Computed values

When a (110)-oriented surface of Ca₅Ag₄Zn [P4/mmm, No. 123] (10.3 Å slab) is calculated with DFT-HSE06 (remark: doubtful: it includes the strain energy of another functional's geometry), the surface energy γ is 0.6 J m-2.
When the (111) surface of Co3Si [Pm-3m] (11.9 Å film) is calculated with MACE-MPA-0 (machine-learned potential), the surface energy γ is 2.1 J m-2.
When a (110)-oriented surface of Ti₂TaIr [P4/mmm, No. 123] (6.5 Å slab) is calculated with DFT (LDA) (remark: doubtful: it includes the strain energy of another functional's geometry), the surface energy γ is 2.6 J m-2.
We ran DFT-r2SCAN on a (001)-oriented surface of TlI₃ [Pnma, No. 62] (4.8 Å slab) and found that its surface energy γ is 0.1 J m-2.